Formula, Case, Functional, Remark, Vacuum work function [eV]
HfSnSe2Te2, sheet, HSEsol, doubtful: this k-mesh is coarse for a metal, 5.7
zirconium ditelluride, freestanding sheet, DFT-r2SCAN, doubtful, 5.0
VS2, "sheet, +0.75% uniaxial strain in its plane, at right angles to a shortest lattice vector", DFT (LDA), -, 5.7
SeSnTe, freestanding sheet, DFT-PBE, doubtful, 5.0
MoReS4, "freestanding sheet, in-plane εxx = εyy = +6%", DFT-r2SCAN, -, 4.7